Computed values

Calculations on COH* → OH* + C* on Si-terminated TaSi2(10-12) with optB88-vdW//rev-vdW-DF2 (remark: not checked against measurements; the surface itself rearranges) yield a reaction energy (each species adsorbed separately) of -1.06 eV. With rev-vdW-DF2, we obtain for the reaction cyclo[C(CHCH3)CHCHCHCH]* + O* → cyclo[C(CHCH2)CHCHCHCH]* + OH* on Ni(111) (remark: not checked against measurements) a reaction energy (each species adsorbed separately) of 0.03 eV. Calculations on the step in which adsorbed CH2CHC(O)CHCCHC and adsorbed O react to give adsorbed CHCHC(O)CHCCHC and adsorbed OH on Ru(0001) with r2SCAN+rVV10//rev-vdW-DF2 (remark: not checked against measurements) yield a reaction energy (each species adsorbed separately) of 0.51 eV. With ωB97M-V//r2SCAN+rVV10, we obtain for the reaction O-[C4H12NSi]* + Ti(NMe2)4 → O-Ti(NMe2)3* + [C4H12NSi]NMe2 (Ti(NMe2)4 = tetrakis(dimethylamido)titanium) at a full inhibitor layer of bis(dimethylamino)dimethylsilane (bound by SiMe2(NMe2)2 + H* → SiC4H12N* + C2H7N; 2.1 per nm²), less one molecule per cell, on a-SiO2 slab with 4.1 surface OH per nm² (1.45 nm² cell) (remark: not checked against measurements; one patch of a glass that a learned potential made; the reference layer relaxed to a lower form; the slab has a lower form) a reaction energy (from the separated reactants to the adsorbed products) of -0.21 eV and a reaction energy (from the separated reactants to the separated products) of -0.29 eV. With rev-vdW-DF2, we obtain for Al–I bond scission on Al-terminated Al3Ta(110) (*Al(CH3CH(CH2)CH3)I2 → *Al(CH3CH(CH2)CH3)I + *I) (remark: this method puts whole depositions too far uphill) a reaction energy (each species adsorbed separately) of 0.25 eV. Calculations on the reaction MoHCp(CO)3* → MoCp(CO)3* + H* on Mo(110) with rev-vdW-DF2 (remark: this method puts whole depositions too far uphill) yield a reaction energy (each species adsorbed separately) of -1.09 eV. With rev-vdW-DF2, we obtain for COH* dissociation to CO* + H* at the (0001) surface of cobalt (remark: not checked against measurements) a reaction energy (each species adsorbed separately) of -0.88 eV. With HSE06-D3(BJ)//r2SCAN+rVV10, we obtain for the reaction [C2H5O]* + HfCl4 → Cl* + [C2H5O]HfCl3 at a full inhibitor layer of ethanol (bound by EtOH + OH* → C2H5O* + H2O; 5.4 per nm²) on amorphous Al2O3 with 7.2 OH per nm² (1.11 nm² cell) (remark: not checked against measurements; one patch of a glass that a learned potential made; the slab has a lower form) a reaction energy (from the separated reactants to the separated products) of -0.37 eV. With r2SCAN+rVV10//rev-vdW-DF2, we obtain for HCHO* dissociation to CH2* + O* at the (110) surface of tungsten (remark: not checked against measurements) a reaction energy (each species adsorbed separately) of -1.81 eV. Calculations on dissociation of adsorbed CNH2 into CNH* and H* on Al-terminated Al3Ti(110) with RPBE//rev-vdW-DF2 (remark: not checked against measurements) yield a reaction energy (each species adsorbed separately) of 0.19 eV. Calculations on the reaction Rh(MeCp)(chd)* → Rh(cyclo[C(CH2)CHCHCHCH])(chd)* + H* on Rh(111) (chd: 1,3-cyclohexadiene) with RPBE//rev-vdW-DF2 (remark: this method puts whole depositions too far uphill) yield a reaction energy (each species adsorbed separately) of -1.04 eV. Calculations on CNH(ads) → CN(ads) + H(ads) on Si-terminated tetragonal MoSi2(112) with optB88-vdW//rev-vdW-DF2 (remark: not checked against measurements) yield a reaction energy (each species adsorbed separately) of -0.27 eV. With RPBE//rev-vdW-DF2, we obtain for the reaction cod* + O* → cyclo[CH2CH2CHCHCH2CHCHCH]* + OH* on Cu(111) (cod: 1,5-cyclooctadiene) (remark: not checked against measurements) a reaction energy (each species adsorbed separately) of 0.12 eV. Calculations on the reaction Ti(CH3CH(CH3)OH)(CH3CH(CH3)O)3(NH)* → Ti(CH3CH(CH3)O)3(NH)* + CH3CH(CH3)OH* on N/Ti-terminated TiN(100) with RPBE//rev-vdW-DF2 (remark: this method puts whole depositions too far uphill) yield a reaction energy (each species adsorbed separately) of -0.26 eV. With rev-vdW-DF2, we obtain for CH3OH* dissociation to CH2OH* + H* on F/Ir(111) with 13.6 F atoms/nm² (1.03 nm² cell) (remark: not checked against measurements) a reaction energy (each species adsorbed separately) of 0.00 eV. With HSE06-D3(BJ)//r2SCAN+rVV10, we obtain for the reaction N-H* + MoO2Cl2 → N-MoO2Cl* + HCl on AlN(0001), with NH2 on three in four of the top Al atoms and NH3 on the rest (1.00 nm² cell) (remark: not checked against measurements; other bonds change too; the adsorbed by-product has given its proton to another atom; the polar slab has an unscreened field) a reaction energy (from the separated reactants to the adsorbed products) of -1.52 eV and a desorption energy of the gaseous product of 1.00 eV.